With HSE06, we obtain for orthorhombic Cs$_2$K$_4$I$_5$Br in Amm2, No. 38 an E$_{mix}$ (ref. CsK$_2$Br$_3$ and CsK$_2$I$_3$, both I4/mmm) of 8.504 meV per atom.